[LAK on r2SCAN geometries] amorphous In-Ga-Zn-O (In:Ga:Zn = 1:1:2), O atom (bonded to 3 In and 1 Zn; 3.81 Å from the defect) at an O vacancy (charge 0; the missing O was bonded to 1 In, 1 Ga and 1 Zn; nearest metals Ga at 1.4 Å, In at 1.8 Å, Zn at 2.4 Å, Zn at 3.2 Å and Zn at 3.3 Å) (remark: such values missed their lab check; a learned potential made the glass): ¹⁷O NMR quadrupolar coupling parameter C_Q = 2.67 MHz
[HSE06 on r2SCAN geometries] amorphous In-Ga-Zn-O (In:Ga:Zn = 1:3:2), O atom (bonded to 3 Ga; 3.47 Å from the defect) at interstitial H (charge -1; as a hydroxyl; nearest metals Ga at 2.4 Å, Zn at 2.6 Å, In at 2.9 Å, Zn at 3.0 Å and Zn at 3.0 Å) (remark: such values missed their lab check; a learned potential made the glass; metals trap two of the electrons, and in HSE06 such forms are almost never as stable as charge +1; includes a lasting rearrangement of the glass): ¹⁷O NMR quadrupolar coupling parameter C_Q = 6.19 MHz
[LAK on r2SCAN geometries] amorphous In-Ga-Zn-O (In:Ga:Zn = 2:1:2), O atom (bonded to 4 In at 2.08 to 2.46 Å), defect-free, melt-quenched sample 1 (remark: such values missed their lab check; a learned potential made the glass): ¹⁷O NMR quadrupolar coupling parameter C_Q = -3.02 MHz
[HSE06 on r2SCAN geometries] Ga₂O₃ in the amorphous state, O atom (bonded to 3 Ga at 1.85 to 2.01 Å) (the higher in coupling of 2 such), defect-free, melt-quenched sample 2 (remark: such values missed their lab check; a learned potential made the glass): ¹⁷O NMR quadrupolar coupling parameter C_Q = 4.99 MHz
[HSE06 on r2SCAN geometries] amorphous In-Ga-Zn-O (In:Ga:Zn = 3:1:1), O atom (bonded to 3 In and 1 Ga; 2.01 Å from the defect) at interstitial H (charge -1; as a hydroxyl; nearest metals Zn at 2.3 Å, Zn at 2.5 Å, In at 2.5 Å, In at 2.8 Å and Ga at 3.0 Å) (remark: such values missed their lab check; a learned potential made the glass; metals trap two of the electrons, and in HSE06 such forms are almost never as stable as charge +1; includes a lasting rearrangement of the glass): ¹⁷O NMR quadrupolar coupling parameter C_Q = 1.57 MHz
[HSE06 on r2SCAN geometries] amorphous gallium zinc oxide with an atomic Ga:Zn ratio of 1:2, O atom (bonded to 2 Ga and 1 Zn; to 1 Ga and 2 Zn without the defect; 2.28 Å from the defect) at an O vacancy (charge +2; the missing O was bonded to 2 Ga and 2 Zn; nearest metals Ga at 2.1 Å, Zn at 2.4 Å, Zn at 2.8 Å, Ga at 3.0 Å and Zn at 3.4 Å) (remark: such values missed their lab check; a learned potential made the glass; includes a lasting rearrangement of the glass; the sign means little, as η is near 1): ¹⁷O NMR quadrupolar coupling parameter C_Q = -5.20 MHz
[r2SCAN meta-GGA] amorphous indium zinc oxide with an atomic In:Zn ratio of 1:1, O atom (bonded to 1 In and 3 Zn at 2.01 to 2.30 Å), defect-free, melt-quenched sample 2 (remark: such values missed their lab check; a learned potential made the glass): ¹⁷O NMR quadrupolar coupling parameter C_Q = 3.14 MHz, electric-field-gradient (EFG) asymmetry η = 0.65
[LAK on r2SCAN geometries] a-InGaZnO₄ (low density, 5.53 g/cc), O atom (bonded to 1 In and 2 Ga; 3.68 Å from the defect) at interstitial H (charge -1; as a hydroxyl; nearest metals Zn at 2.5 Å, Ga at 2.6 Å, In at 2.7 Å, Zn at 2.8 Å and Ga at 3.0 Å) (remark: such values missed their lab check; a learned potential made the glass; the structure isn't a minimum in HSE06; metals trap two of the electrons, and in HSE06 such forms are almost never as stable as charge +1; includes a lasting rearrangement of the glass): ¹⁷O NMR quadrupolar coupling parameter C_Q = 4.77 MHz
[HSE06 on r2SCAN geometries] amorphous In-Ga-Zn-O (In:Ga:Zn = 1:2:1), O atom (bonded to 2 In and 2 Zn; 2.94 Å from the defect) at interstitial H (charge +1; as a hydroxyl; nearest metals Zn at 2.4 Å, In at 2.6 Å, In at 2.6 Å, Ga at 2.9 Å and Ga at 3.0 Å) (remark: such values missed their lab check; a learned potential made the glass): ¹⁷O NMR quadrupolar coupling parameter C_Q = 1.98 MHz
[r2SCAN meta-GGA] amorphous In-Ga-Zn-O (In:Ga:Zn = 2:1:1), O atom (bonded to 2 In and 1 Ga at 1.83 to 2.15 Å), defect-free, melt-quenched sample 7 (remark: such values missed their lab check; a learned potential made the glass): ¹⁷O NMR quadrupolar coupling parameter C_Q = 4.59 MHz, electric-field-gradient (EFG) asymmetry η = 0.80
[LAK on r2SCAN geometries] amorphous In-Ga-Zn-O (In:Ga:Zn = 1:1:4), O atom (bonded to 2 Ga and 1 Zn; 2.77 Å from the defect) at an O vacancy holding two H (charge +2; as one H on metal and a hydroxyl; the missing O was bonded to 1 Ga and 2 Zn; nearest metals Ga at 1.8 Å, Zn at 1.9 Å, Zn at 2.9 Å, Ga at 3.3 Å and Zn at 3.4 Å) (remark: such values missed their lab check; a learned potential made the glass): ¹⁷O NMR quadrupolar coupling parameter C_Q = 4.61 MHz
[r2SCAN meta-GGA] amorphous In-Ga-Zn-O (In:Ga:Zn = 4:1:1), O atom (bonded to 4 In; 2.90 Å from the defect) at an O vacancy (charge 0; the missing O was bonded to 3 In and 1 Zn; nearest metals Zn at 1.9 Å, In at 2.0 Å, In at 2.1 Å, In at 2.3 Å and In at 3.7 Å) (remark: such values missed their lab check; a learned potential made the glass; it may ionize in a larger cell): ¹⁷O NMR quadrupolar coupling parameter C_Q = 1.09 MHz, electric-field-gradient (EFG) asymmetry η = 0.67
[LAK on r2SCAN geometries] amorphous indium zinc oxide with an atomic In:Zn ratio of 5:1, O atom (bonded to 3 In; 1.64 Å from the defect) at interstitial H (charge -1; as a hydroxyl; nearest metals In at 2.6 Å, In at 2.7 Å, In at 2.8 Å, In at 2.9 Å and In at 2.9 Å) (remark: such values missed their lab check; a learned potential made the glass; it may ionize in a larger cell; metals trap two of the electrons, and in HSE06 such forms are almost never as stable as charge +1; includes a lasting rearrangement of the glass): ¹⁷O NMR quadrupolar coupling parameter C_Q = 2.84 MHz
[r2SCAN with semicore states] In₂O₃ in the amorphous state, O atom (bonded to 3 In at 2.14 to 2.15 Å), defect-free, melt-quenched sample 1 (remark: such values missed their lab check; a learned potential made the glass): ¹⁷O NMR quadrupolar coupling parameter C_Q = 3.82 MHz
[r2SCAN meta-GGA] amorphous In-Ga-Zn-O (In:Ga:Zn = 4:2:3), O atom (bonded to 3 In and 1 Zn; 2.71 Å from the defect) at interstitial H (charge -1; as a hydroxyl; nearest metals Zn at 2.5 Å, In at 2.5 Å, In at 2.5 Å, In at 2.7 Å and Zn at 2.9 Å) (remark: such values missed their lab check; a learned potential made the glass; it may ionize in a larger cell; metals trap two of the electrons, and in HSE06 such forms are almost never as stable as charge +1): ¹⁷O NMR quadrupolar coupling parameter C_Q = 2.22 MHz, electric-field-gradient (EFG) asymmetry η = 0.15
[r2SCAN meta-GGA] amorphous In-Ga-Zn oxide (In:Ga:Zn = 1:3:6), O atom (bonded to 1 In, 1 Ga and 2 Zn; 3.76 Å from the defect) at interstitial H (charge -1; as a hydroxyl; nearest metals Ga at 2.3 Å, Zn at 2.4 Å, Zn at 2.7 Å, Zn at 2.8 Å and In at 3.0 Å) (remark: such values missed their lab check; a learned potential made the glass; metals trap two of the electrons, and in HSE06 such forms are almost never as stable as charge +1; the sign means little, as η is near 1): ¹⁷O NMR quadrupolar coupling parameter C_Q = -1.40 MHz, electric-field-gradient (EFG) asymmetry η = 0.99
[r2SCAN meta-GGA] amorphous gallium zinc oxide with an atomic Ga:Zn ratio of 2:1, O atom (bonded to 4 Ga; 3.46 Å from the defect) at an O vacancy holding one H (charge -1; as H on metal; the missing O was bonded to 3 Ga; nearest metals Ga at 1.9 Å, Ga at 1.9 Å, Ga at 2.3 Å, Zn at 3.2 Å and Ga at 3.3 Å) (remark: such values missed their lab check; a learned potential made the glass; metals trap two of the electrons, and in HSE06 such forms are almost never as stable as charge +1): ¹⁷O NMR quadrupolar coupling parameter C_Q = 2.87 MHz, electric-field-gradient (EFG) asymmetry η = 0.42
[LAK on r2SCAN geometries] amorphous indium gallium oxide with an atomic In:Ga ratio of 3:1, O atom (bonded to 3 In at 2.07 to 2.26 Å), defect-free, melt-quenched sample 2 (remark: such values missed their lab check; a learned potential made the glass): ¹⁷O NMR quadrupolar coupling parameter C_Q = 2.30 MHz
[HSE06 on r2SCAN geometries] amorphous In-Ga-Zn-O (In:Ga:Zn = 5:1:3), O atom (bonded to 2 In, 1 Ga and 1 Zn; 2.80 Å from the defect) at an O vacancy (charge 0; the missing O was bonded to 2 In and 1 Zn; nearest metals In at 1.4 Å, In at 2.1 Å, Zn at 2.2 Å, In at 3.2 Å and Zn at 3.3 Å) (remark: such values missed their lab check; a learned potential made the glass): ¹⁷O NMR quadrupolar coupling parameter C_Q = -1.84 MHz
[LAK on r2SCAN geometries] amorphous indium gallium oxide with an atomic In:Ga ratio of 1:1, O atom (bonded to 4 In at 2.15 to 2.23 Å), defect-free, melt-quenched sample 3 (remark: such values missed their lab check; a learned potential made the glass): ¹⁷O NMR quadrupolar coupling parameter C_Q = -2.23 MHz
[HSE06 on r2SCAN geometries] amorphous In-Ga-Zn oxide (In:Ga:Zn = 10:1:1), O atom (bonded to 3 In and 1 Ga; to 3 In without the defect; 2.63 Å from the defect) at interstitial H (charge -1; as H on metal; nearest metals In at 1.8 Å, In at 2.1 Å, In at 2.8 Å, In at 2.8 Å and In at 2.8 Å) (remark: such values missed their lab check; a learned potential made the glass; usually not the lowest form at this charge): ¹⁷O NMR quadrupolar coupling parameter C_Q = -2.05 MHz
[LAK on r2SCAN geometries] amorphous In-Ga-Zn-O (In:Ga:Zn = 2:2:1), O atom (bonded to 2 In and 1 Zn at 1.88 to 2.15 Å), defect-free, melt-quenched sample 7 (remark: such values missed their lab check; a learned potential made the glass): ¹⁷O NMR quadrupolar coupling parameter C_Q = 3.44 MHz
[LAK on r2SCAN geometries] amorphous indium gallium oxide with an atomic In:Ga ratio of 1:5, O atom (bonded to 3 In; 2.66 Å from the defect) at interstitial H (charge -1; as H on metal; nearest metals Ga at 1.5 Å, Ga at 2.8 Å, Ga at 3.1 Å, Ga at 3.3 Å and In at 3.4 Å) (remark: such values missed their lab check; a learned potential made the glass; usually not the lowest form at this charge): ¹⁷O NMR quadrupolar coupling parameter C_Q = 6.06 MHz
[r2SCAN meta-GGA] amorphous In-Ga-Zn-O (In:Ga:Zn = 3:1:2), O atom (bonded to 2 In and 1 Zn; 3.42 Å from the defect) at interstitial H (charge +1; as a hydroxyl; nearest metals In at 2.5 Å, Zn at 2.5 Å, Zn at 2.5 Å, Ga at 2.7 Å and Ga at 3.0 Å) (remark: such values missed their lab check; a learned potential made the glass): ¹⁷O NMR quadrupolar coupling parameter C_Q = 6.08 MHz, electric-field-gradient (EFG) asymmetry η = 0.51
[LAK on r2SCAN geometries] amorphous indium zinc oxide with an atomic In:Zn ratio of 1:5, O atom (bonded to 1 In and 3 Zn at 1.89 to 2.41 Å), defect-free, melt-quenched sample 2 (remark: such values missed their lab check; a learned potential made the glass): ¹⁷O NMR quadrupolar coupling parameter C_Q = 3.66 MHz
[r2SCAN meta-GGA] amorphous gallium zinc oxide with an atomic Ga:Zn ratio of 1:5, O atom (bonded to 1 Ga and 3 Zn; to 4 Zn without the defect; 2.51 Å from the defect) at an O vacancy holding one H (charge -1; as H on metal; the missing O was bonded to 4 Zn; nearest metals Zn at 1.8 Å, Zn at 1.8 Å, Zn at 2.2 Å, Zn at 2.7 Å and Zn at 3.3 Å) (remark: such values missed their lab check; a learned potential made the glass; metals trap two of the electrons, and in HSE06 such forms are almost never as stable as charge +1): ¹⁷O NMR quadrupolar coupling parameter C_Q = -2.44 MHz, electric-field-gradient (EFG) asymmetry η = 0.45
[r2SCAN meta-GGA] amorphous indium gallium oxide with an atomic In:Ga ratio of 1:2, O atom (bonded to 4 Ga; 2.42 Å from the defect) at interstitial H (charge -1; as H on metal; nearest metals Ga at 1.5 Å, Ga at 2.1 Å, In at 2.8 Å, Ga at 2.8 Å and In at 2.9 Å) (remark: such values missed their lab check; a learned potential made the glass; usually not the lowest form at this charge): ¹⁷O NMR quadrupolar coupling parameter C_Q = 1.98 MHz, electric-field-gradient (EFG) asymmetry η = 0.51
[r2SCAN meta-GGA] amorphous indium zinc oxide with an atomic In:Zn ratio of 2:1, O atom (bonded to 3 In; 3.28 Å from the defect) at an O vacancy holding one H (charge +1; as H on metal; the missing O was bonded to 3 In; nearest metals In at 2.0 Å, In at 2.1 Å, In at 2.8 Å, In at 3.3 Å and In at 3.7 Å) (remark: such values missed their lab check; a learned potential made the glass): ¹⁷O NMR quadrupolar coupling parameter C_Q = 4.22 MHz, electric-field-gradient (EFG) asymmetry η = 0.70
[HSE06 on r2SCAN geometries] amorphous In-Ga-Zn-O (In:Ga:Zn = 2:3:1), O atom (bonded to 1 In and 2 Ga; 3.33 Å from the defect) at interstitial H (charge -1; as H on metal; nearest metals Zn at 1.6 Å, Ga at 2.6 Å, Ga at 2.7 Å, Ga at 3.1 Å and Ga at 3.1 Å) (remark: such values missed their lab check; a learned potential made the glass; usually not the lowest form at this charge): ¹⁷O NMR quadrupolar coupling parameter C_Q = 4.90 MHz